Simulation summary

In the lab, ZnTe (zincblende, F-43m) at ambient pressure shows a hole mass of 0.65 m_e. When zinc telluride (ZnTe) (space group F4̄3m, No. 216) (external pressure of 2 GPa) is calculated with LDA, the hole mass (harmonic mean over directions) is 0.193 m_e.

When c-boron nitride ((001)-plane biaxial strain: -2%) is calculated with RPBE, the hole mass (harmonic mean over directions) is 0.519 m_e, the energy relative to the unstrained cell is 13.40 meV/atom and the mean in-plane stress, positive in tension is -18.49 GPa.

Experimentally, CdSe (P63mc) has a hole mass of 0.6 m_e (density-of-states). We ran GGA-PBEsol on wurtzite CdSe (space group P63mc) and found that its hole mass (harmonic mean over directions) is 0.165 m_e.

When ScAlGaN₃ (space group P3m1, No. 156) is calculated with GGA-PBE, the hole mass (harmonic mean over directions) is 0.689 m_e, the shear modulus (Hill average) is 144.4 GPa, the Young's modulus (Hill average) is 356.4 GPa, the elastic constant C11 is 454.9 GPa and the elastic constant C12 is 125.0 GPa.

We ran GGA-PBE on KRhO2 (space group R-3m) (remark: doubtful) and found that its hole mass (harmonic mean over directions) is 9.065 m_e.

We ran r²SCAN on CdCSe₃ (space group R3̄c, No. 167) and found that its hole mass (harmonic mean over directions) is 0.742 m_e.

When strontium fluoride (SrF₂) (space group Fm3̄m, No. 225) (cell parameters taken from HgF₂) is calculated with optB88-vdW (remark: doubtful), the hole mass (harmonic mean over directions) is 2.032 m_e.

When MgZnF₄ (space group I4₁md, No. 109) is calculated with GGA-PBEsol (remark: doubtful), the hole mass (harmonic mean over directions) is 2.881 m_e.